Simulation summary

We ran r2SCAN on r2SCAN+rVV10 geometries on a surface Al atom (bonded to F and 3 N; 1.7 Å below the adsorbate-free surface's top heavy atom; one of 3 alike) beside intact adsorbed ZnEt2 on AlN(0001), with three F for every four top Al atoms (coverage 1.00 per nm²) (remark: the slab has an unscreened polarization field; at best metastable, as a reacted form is lower; a bond of the surface opens) and found that its Bader charge of Al (ground state) is 2.43 e, its Bader charge of Al (with the core hole, counting its charge) is 2.78 e and its range of the initial-state Al 2p3/2 shifts over the like atoms (highest less lowest) is 0.24 eV.